We ran r2SCAN+rVV10 on the band of the antisymmetric deformation of CH3 bonded to Si (4 modes per cell) at the reacting site after the step O-H* + SiMe3(NC4H8) → O-SiMe2(NC4H8)* + CH4 on Q³ α-cristobalite SiO2(101) surface (4.9 SiOH nm⁻²) (slab model with a cell area of 1.6 nm²) (remark: such values missed their lab check in r2SCAN+rVV10; the product may have lower forms) and found that its harmonic wavenumber of the band's lowest mode is 1435 cm-1 and its harmonic wavenumber of the band's highest mode is 1450 cm-1.